Simulation summary

orthorhombic ordered Zr₀.₅Ti₀.₅Si (Pmmm) / r2SCAN / density of states within about 0.2 eV of the Fermi level: 0.465 states/eV per atom / mean Fermi velocity: 4.779 10⁵ m/s
tetragonal Mo₂BC (I4̄m2), (001) biaxial strain, ε = +2% / optB86b-vdW / density of states within about 0.2 eV of the Fermi level: 0.479 states/eV per atom
tetragonal TiWCr₂C₂ (P4mm), under uniaxial strain of +1.5% in the [110] direction, other dimensions fixed / vdW-DF-cx / density of states within about 0.2 eV of the Fermi level: 0.602 states/eV per atom
orthorhombic TiSi (Cmmm), under uniaxial strain of +1.6% in the [001] direction / LDA (VWN) / density of states within about 0.2 eV of the Fermi level: 0.562 states/eV per atom
B2 WMo (Pm-3m), started as P4/mmm / revPBE / density of states within about 0.2 eV of the Fermi level: 0.529 states/eV per atom / shear modulus (Hill average): 135.3 GPa / Young's modulus (Hill average): 350.5 GPa / elastic constant C11: 495.7 GPa / elastic constant C12: 179.2 GPa / elastic constant C44: 121.9 GPa
tetragonal Sr₂MoCrO₆ (P4/mmm), (001) biaxial strain, ε = +2% / r2SCAN (remark: not the ground state) / density of states within about 0.2 eV of the Fermi level: 0.208 states/eV per atom / spin polarisation near the Fermi level: -39.88 % / largest spin moment on one atom: 2.586 μB
monoclinic Ru₂NbVN₄ (Cm) / PBE / density of states within about 0.2 eV of the Fermi level: 0.524 states/eV per atom
monoclinic Rh₂CuAl₅ (Pm) / PBEsol / density of states within about 0.2 eV of the Fermi level: 0.279 states/eV per atom
hexagonal MoP, (0001) biaxial strain, ε = -0.8% / r2SCAN / density of states within about 0.2 eV of the Fermi level: 0.361 states/eV per atom / mean Fermi velocity: 6.553 10⁵ m/s / energy relative to the unstrained cell: 2.317 meV/atom / mean in-plane stress, positive in tension: -3.222 GPa
tetragonal Ba₂BiNbO₆ (P4/mmm), under an applied pressure of 8 GPa / r2SCAN / density of states within about 0.2 eV of the Fermi level: 0.129 states/eV per atom
Sc (Fm-3m) / PBEsol / density of states within about 0.2 eV of the Fermi level: 1.836 states/eV per atom / mean Fermi velocity: 2.743 10⁵ m/s / shear modulus (Hill average): 25.05 GPa / Young's modulus (Hill average): 65.10 GPa / elastic constant C11: 74.11 GPa / elastic constant C12: 44.00 GPa [expt.: Sc (α, P63/mmc): shear modulus 29.7 GPa; Sc (α, hcp, P63/mmc): Young's modulus 75.2 GPa (300 K)]
cubic KCuF₃ / PBEsol / density of states within about 0.2 eV of the Fermi level: 0.337 states/eV per atom